{"formula": "BaS3O9", "sg": "P21", "xc": "r²SCAN", "remark": "signs depend on the cell's orientation", "piezoelectric strain constant d34 [pC/N]": 12.4, "piezoelectric strain constant d36 [pC/N]": -6.8}
{"formula": "Cu2 Hg1 S3 Se1 Si1", "sg": "Cm", "xc": "r²SCAN", "remark": "signs depend on the cell's orientation", "piezoelectric strain constant d11 [pC/N]": -0.1, "piezoelectric strain constant d12 [pC/N]": 0.0, "piezoelectric strain constant d13 [pC/N]": -0.2, "piezoelectric strain constant d15 [pC/N]": 13.2, "piezoelectric strain constant d24 [pC/N]": -16.4, "piezoelectric strain constant d26 [pC/N]": -0.3}
{"formula": "Ag2 Ga1 In1 S4", "sg": "I-4", "xc": "r²SCAN", "remark": "signs depend on the cell's orientation", "piezoelectric strain constant d14 [pC/N]": 16.0, "piezoelectric strain constant d15 [pC/N]": -0.9, "piezoelectric strain constant d31 [pC/N]": -1.7, "piezoelectric strain constant d36 [pC/N]": 7.5}
{"formula": "Zn2OS", "sg": "I-42d", "xc": "r²SCAN", "remark": "signs depend on the cell's orientation", "piezoelectric strain constant d14 [pC/N]": -7.0, "piezoelectric strain constant d36 [pC/N]": -7.8}
{"formula": "Mg2 Mn1 N3", "sg": "Cmc21", "xc": "r2SCAN and HSE06", "remark": "signs depend on the cell's orientation", "piezoelectric strain constant d15 [pC/N]": 2.7, "piezoelectric strain constant d24 [pC/N]": 1.2, "piezoelectric strain constant d31 [pC/N]": 60.8, "piezoelectric strain constant d32 [pC/N]": 89.2, "piezoelectric strain constant d33 [pC/N]": -210}
{"formula": "Cd1 Ga1 Sb1 Se1", "sg": "R3m", "xc": "r2SCAN+rVV10 and r2SCAN", "remark": "signs depend on the cell's orientation", "piezoelectric strain constant d15 [pC/N]": -0.4, "piezoelectric strain constant d22 [pC/N]": -0.3, "piezoelectric strain constant d31 [pC/N]": 0.1, "piezoelectric strain constant d33 [pC/N]": -0.8}
{"formula": "LiFe2F6", "sg": "P42nm", "xc": "r2SCAN+U and HSE06", "remark": "signs depend on the cell's orientation", "piezoelectric strain constant d15 [pC/N]": -3.1, "piezoelectric strain constant d31 [pC/N]": -0.1, "piezoelectric strain constant d33 [pC/N]": 2.3}
{"formula": "Mg3 O4 Zn1", "sg": "Cm", "xc": "r²SCAN", "remark": "signs depend on the cell's orientation", "piezoelectric strain constant d31 [pC/N]": -10.6, "piezoelectric strain constant d32 [pC/N]": 4.7, "piezoelectric strain constant d33 [pC/N]": 3.8, "piezoelectric strain constant d35 [pC/N]": -10.2}
{"formula": "Mo2 O8 Ta1", "sg": "Cm", "xc": "r2SCAN+U and HSE06", "remark": "signs depend on the cell's orientation", "piezoelectric strain constant d31 [pC/N]": 3.8, "piezoelectric strain constant d32 [pC/N]": -4.3, "piezoelectric strain constant d33 [pC/N]": -11.1, "piezoelectric strain constant d35 [pC/N]": 0.5}
{"formula": "O11 Sr4 Zr4", "sg": "Pm", "xc": "r²SCAN", "remark": "signs depend on the cell's orientation", "piezoelectric strain constant d11 [pC/N]": -5.0, "piezoelectric strain constant d12 [pC/N]": 2.3, "piezoelectric strain constant d13 [pC/N]": -0.8, "piezoelectric strain constant d15 [pC/N]": -0.2, "piezoelectric strain constant d24 [pC/N]": 3.7, "piezoelectric strain constant d26 [pC/N]": -1.8}
{"formula": "TiMnCoGe", "sg": "F-43m", "xc": "r²SCAN", "remark": "signs depend on the cell's orientation", "piezoelectric strain constant d14 [pC/N]": -5.1}
{"formula": "CaMg2WO6", "sg": "R3", "xc": "r²SCAN", "remark": "signs depend on the cell's orientation", "piezoelectric strain constant d11 [pC/N]": -3.3, "piezoelectric strain constant d14 [pC/N]": 5.8, "piezoelectric strain constant d15 [pC/N]": -7.2, "piezoelectric strain constant d22 [pC/N]": -1.4, "piezoelectric strain constant d31 [pC/N]": -0.2, "piezoelectric strain constant d33 [pC/N]": 0.9}
{"formula": "O2 S1 Sc1 Y1", "sg": "P4mm", "xc": "r²SCAN", "remark": "signs depend on the cell's orientation", "piezoelectric strain constant d15 [pC/N]": 10.4, "piezoelectric strain constant d31 [pC/N]": -0.3, "piezoelectric strain constant d33 [pC/N]": 3.1}
{"formula": "Cd1 Cu4 S8 Sn2 Zn1", "sg": "P-42m", "xc": "r²SCAN", "remark": "signs depend on the cell's orientation", "piezoelectric strain constant d14 [pC/N]": 7.1, "piezoelectric strain constant d36 [pC/N]": 3.1}
{"formula": "Ga1 Li1 O6 Se2", "sg": "I-42d", "xc": "r²SCAN", "remark": "signs depend on the cell's orientation", "piezoelectric strain constant d14 [pC/N]": -9.5, "piezoelectric strain constant d36 [pC/N]": 3.4}
{"formula": "Hf1 S1 Se1", "sg": "P3m1", "xc": "r2SCAN+rVV10 and r2SCAN", "remark": "signs depend on the cell's orientation", "piezoelectric strain constant d15 [pC/N]": -4.1, "piezoelectric strain constant d22 [pC/N]": -1.6, "piezoelectric strain constant d31 [pC/N]": -0.4, "piezoelectric strain constant d33 [pC/N]": -0.1}
{"formula": "Zn2GeSiP4", "sg": "I-4", "xc": "r²SCAN", "remark": "signs depend on the cell's orientation", "piezoelectric strain constant d14 [pC/N]": -0.4, "piezoelectric strain constant d15 [pC/N]": 0.2, "piezoelectric strain constant d31 [pC/N]": -0.1, "piezoelectric strain constant d36 [pC/N]": -1.2}
{"formula": "Na4SnS4", "sg": "P-421c", "xc": "r²SCAN", "remark": "signs depend on the cell's orientation", "piezoelectric strain constant d14 [pC/N]": 22.9, "piezoelectric strain constant d36 [pC/N]": 6.3}
{"formula": "CuNiP2O7", "sg": "C2", "xc": "r2SCAN+U and HSE06", "remark": "signs depend on the cell's orientation", "piezoelectric strain constant d34 [pC/N]": -19.5, "piezoelectric strain constant d36 [pC/N]": 2.0}
{"formula": "Ca2 O4 V1", "sg": "I-42d", "xc": "r2SCAN+U and HSE06", "remark": "signs depend on the cell's orientation", "piezoelectric strain constant d14 [pC/N]": -1.3, "piezoelectric strain constant d36 [pC/N]": 16.3}
{"formula": "Mg2 N4 W1 Zn1", "sg": "I-42m", "xc": "r²SCAN", "remark": "signs depend on the cell's orientation", "piezoelectric strain constant d14 [pC/N]": -4.7, "piezoelectric strain constant d36 [pC/N]": -3.5}
{"formula": "Ni1 S14 Si2 Y6", "sg": "P3", "xc": "r2SCAN and PBEsol+U", "remark": "signs depend on the cell's orientation", "piezoelectric strain constant d11 [pC/N]": 0.1, "piezoelectric strain constant d14 [pC/N]": 0.1, "piezoelectric strain constant d15 [pC/N]": 5.5, "piezoelectric strain constant d22 [pC/N]": 0.7, "piezoelectric strain constant d31 [pC/N]": 26.5, "piezoelectric strain constant d33 [pC/N]": -66.1}
{"formula": "ZnMnAl4Se8", "sg": "C2", "xc": "r2SCAN and HSE06", "remark": "signs depend on the cell's orientation", "piezoelectric strain constant d34 [pC/N]": 2.4, "piezoelectric strain constant d36 [pC/N]": 0.0}
{"formula": "Na3Sr3GaAs4", "sg": "P63mc", "xc": "r2SCAN+rVV10 and r2SCAN", "remark": "signs depend on the cell's orientation", "piezoelectric strain constant d15 [pC/N]": -0.8, "piezoelectric strain constant d31 [pC/N]": 3.8, "piezoelectric strain constant d33 [pC/N]": -7.8}
{"formula": "As1 Be2 Ge2 P3", "sg": "C2", "xc": "r²SCAN", "remark": "signs depend on the cell's orientation", "piezoelectric strain constant d34 [pC/N]": 1.3, "piezoelectric strain constant d36 [pC/N]": 1.1}
{"formula": "sodalite-type tetracalcium trialuminate", "xc": "r²SCAN", "remark": "signs depend on the cell's orientation", "piezoelectric strain constant d14 [pC/N]": 8.5}
{"formula": "Cu2MgSiTeSe3", "sg": "Cm", "xc": "r²SCAN", "remark": "signs depend on the cell's orientation", "piezoelectric strain constant d31 [pC/N]": 0.5, "piezoelectric strain constant d32 [pC/N]": -3.0, "piezoelectric strain constant d33 [pC/N]": 2.8, "piezoelectric strain constant d35 [pC/N]": -1.4}
{"formula": "Au6 Cs4 S5", "sg": "P31m", "xc": "r2SCAN+rVV10 and r2SCAN", "remark": "signs depend on the cell's orientation", "piezoelectric strain constant d11 [pC/N]": -3.3, "piezoelectric strain constant d15 [pC/N]": 0.3, "piezoelectric strain constant d31 [pC/N]": -1.1, "piezoelectric strain constant d33 [pC/N]": -2.2}
{"formula": "InSbSe", "sg": "Pm", "xc": "r2SCAN+rVV10 and r2SCAN", "remark": "signs depend on the cell's orientation", "piezoelectric strain constant d31 [pC/N]": -1.8, "piezoelectric strain constant d32 [pC/N]": 0.3, "piezoelectric strain constant d33 [pC/N]": -8.9, "piezoelectric strain constant d35 [pC/N]": -4.8}
{"formula": "Cu2ZnIn2S5", "sg": "Cm", "xc": "r²SCAN", "remark": "signs depend on the cell's orientation", "piezoelectric strain constant d11 [pC/N]": -2.1, "piezoelectric strain constant d12 [pC/N]": 0.5, "piezoelectric strain constant d13 [pC/N]": 1.6, "piezoelectric strain constant d15 [pC/N]": 5.1, "piezoelectric strain constant d24 [pC/N]": -6.7, "piezoelectric strain constant d26 [pC/N]": 2.3}
{"formula": "Hf1 O7 Si2 Sr1", "sg": "C2", "xc": "r²SCAN", "remark": "signs depend on the cell's orientation", "piezoelectric strain constant d14 [pC/N]": 2.2, "piezoelectric strain constant d16 [pC/N]": 8.8, "piezoelectric strain constant d21 [pC/N]": 0.9, "piezoelectric strain constant d22 [pC/N]": -1.0, "piezoelectric strain constant d23 [pC/N]": -1.2, "piezoelectric strain constant d25 [pC/N]": 1.2}
{"formula": "half-Heusler LuNiBi", "xc": "r²SCAN", "remark": "signs depend on the cell's orientation", "piezoelectric strain constant d14 [pC/N]": 4.8}